DFT results

Crystal  System  Theory  Remark  Nuclear quadrupole coupling constant C_Q of ¹⁷O [MHz]
amorphous-phase InGaZnO₄  O atom (bonded to 1 In, 2 Ga and 1 Zn; 3.14 Å from the defect) at an O vacancy with one H 2.3 Å away (charge +1; as H on metal; the missing O was bonded to 1 In, 1 Ga and 2 Zn; the metals nearest to the vacant site are Ga at 2.0 Å, Zn at 2.2 Å, Zn at 2.4 Å, In at 3.0 Å and Ga at 3.1 Å)  LAK on r2SCAN geometries  such values missed their lab check; a learned potential made the glass; the sign means little, as η is near 1  -1.89